First-principles data

r2SCAN predicts that D022 vanadium trialuminide (uniaxial strain ∥ [100]: -1.6%) (remark: without LO-TO splitting) has a highest-frequency Γ mode without LO–TO splitting of 409 1/cm.
PET-OMat-S (machine-learned potential) gives TiIrCo2 (space group P4/mmm) (remark: without LO-TO splitting) a highest-frequency Γ mode without LO–TO splitting of 263 1/cm.
r2SCAN gives chalcopyrite ZnSiSb<sub>2</sub> (+1% biaxial (100) strain at constant perpendicular cell length) (remark: without LO-TO splitting) a highest-frequency Γ mode without LO–TO splitting of 333 1/cm.
PBEsol gives Ca2MgAl3 (space group R-3m) (remark: without LO-TO splitting) a highest-frequency Γ mode without LO–TO splitting of 353 1/cm.
GAM gives Ga2AsSb (space group P3m1) (at 8 GPa) (remark: without LO-TO splitting) a highest-frequency Γ mode without LO–TO splitting of 271 1/cm.
HSE06 predicts that AuIn5 (space group P4/mmm) (remark: without LO-TO splitting) has a highest-frequency Γ mode without LO–TO splitting of 108 1/cm.
BEEF-vdW gives CuIr<sub>2</sub>W (space group I4/mmm) (remark: without LO-TO splitting) a highest-frequency Γ mode without LO–TO splitting of 210 1/cm.
PET-OMat-S (machine-learned potential) gives Al4BNAs4 (space group R3m) (remark: without LO-TO splitting) a highest-frequency Γ mode without LO–TO splitting of 674 1/cm.
MACE-MPA-0 (machine-learned potential) gives Sc<sub>3</sub>As<sub>2</sub>S (space group P-3m1) (remark: without LO-TO splitting) a highest-frequency Γ mode without LO–TO splitting of 261 1/cm.
HSE06 predicts that CaGe (space group Cmcm) (under biaxial strain of -1.5% in the (001) plane) (remark: without LO-TO splitting) has a highest-frequency Γ mode without LO–TO splitting of 235 1/cm.
MACE-MPA-0 (machine-learned potential) gives Pt<sub>3</sub>RhHf<sub>2</sub> (space group P4mm) (using the Hf<sub>2</sub>RhAu<sub>3</sub> cell parameters) (remark: without LO-TO splitting) a highest-frequency Γ mode without LO–TO splitting of 137 1/cm.
HSE06 predicts that MoPt2-type VPt2 (space group Immm) (+2% biaxial strain in the (001) plane) (remark: without LO-TO splitting) has a highest-frequency Γ mode without LO–TO splitting of 216 1/cm.